Calculated properties

Task: estimate the MACE-MPA-0 (machine-learned potential) result for HfZr$_4$CN$_4$ in R3m.
Answer: incompressibility 257 GPa